Calculated properties

BaAg₄Sn (F4̄3m) was studied in r2SCAN meta-GGA, where its localised surface plasmon Q factor (−ε1/ε2) for 633 nm light equals 0.39, its total solar absorptance of an opaque surface equals 35 %, its visible light transmission (VLT) through a 10 nm film equals 18 % and its average interband contribution to Im(ε) in the 800–2500 nm range equals 44.